DFT results

Calculations on barium magnesium oxide (BaMgO$_2$) (space group P3$_1$21) with r2SCAN yield a computed band gap of 3.79 eV.
Calculations on Hf$_2$Zr$_2$Se$_3$S$_2$Te$_3$ (space group Pm) with optPBE-vdW yield a density of states within about 0.4 eV of the Fermi level of 0.201 states/eV per atom.
With PBEsol, we obtain for Al$_2$BPAs$_2$ (space group P3m1) a volume of 19.0 Å³ per atom.
With r2SCAN+SOC, we obtain for the Cs-K-Cu-Ag compound Cs$_2$K$_2$Cu$_3$Ag (space group Pmm2) a density of states within about 0.4 eV of the Fermi level of 0.359 states/eV per atom and an energy of mixing from Cs4Cu3Ag and K4Cu3Ag in the Pmm2 structure of 14.66 meV/atom.
Calculations on the Sc-Ag-Al compound Sc$_3$Ag$_2$Al (space group P$\bar{3}$m1) with r2SCAN yield a resistivity times mean free path, ρλ (along c) of 22.29 10⁻¹⁶ Ω m².
With PBEsol on HSE06 bands + spin-orbit coupling, we obtain for scandium indium yttrium nitride (Sc$_2$InYN$_4$) (space group R$\bar{3}$m) an electron mobility at 300 K (mean over directions) of 254.0 cm²/(V s), an electron mobility at 300 K (in the basal plane) of 278.5 cm²/(V s), an electron mobility at 300 K (along c) of 205.0 cm²/(V s), a hole mobility at 300 K (mean over directions) of 162.1 cm²/(V s), a hole mobility at 300 K (in the basal plane) of 180.8 cm²/(V s) and a hole mobility at 300 K (along c) of 124.6 cm²/(V s).
With PET-OMAD-S (machine-learned potential), we obtain for V2TiSiC4 (space group P3m1) a shear modulus (Hill average) of 75.49 GPa, a Young's modulus (Hill average) of 200.5 GPa, an elastic constant C11 of 305.4 GPa, an elastic constant C12 of 134.6 GPa, an elastic constant C13 of 140.4 GPa and an elastic constant C33 of 306.0 GPa.
Calculations on SbTaO$_4$ (space group I4$_1$/a) with LDA yield a hole mass (harmonic mean over directions) of 1.046 m_e.
Calculations on La$_2$OS$_2$ (space group Ibam) with PBEsol yield a formation energy of -2.71 eV per atom.
With evGW0@r2SCAN, we obtain for GeZr$_2$TiO$_8$ (space group Cmm2) (in the unit cell of HfZr$_2$TiO$_8$) a computed band gap of 3.97 eV.
Calculations on Y$_4$Se$_3$SCl$_4$ (space group Fmm2) (+2.25% shear deformation between [100] and [001]) with rVV10 yield an energy relative to the unstrained cell of 0.278 meV/atom and a shear stress of 0.142 GPa.
Calculations on the Ta-Cr compound TaCr$_2$ (space group Fd$\bar{3}$m) ((111) plane strained biaxially by +0.75%) with PBEsol yield a computed band gap of 0.00 eV.